Simulation summary

| Compound | Symmetry | Theory | Magnetic moment per atom [μB per atom] |
|---|---|---|---|
| MoNi$_{4}$Pd | F$\bar{4}$3m | r²SCAN | 0.2 |
| TiFe$_{2}$Pd$_{8}$ | C2/m | r²SCAN | 0.7 |
| Fe$_{14}$CoAl | Cmmm | r²SCAN | 2.4 |
| CsScVF$_{6}$ | Imma | r2SCAN+U | 0.3 |
| NiPtCuGa | F$\bar{4}$3m | r²SCAN | 0.0 |
| Ag$_{4}$Mg$_{2}$F$_{9}$ | C2/c | r²SCAN | 0.1 |
| Ag$_{3}$MnI$_{2}$F$_{6}$ | C2/m | r2SCAN+U | 0.2 |
| Cs3USe4 | #13 | r2SCAN+rVV10 | 0.0 |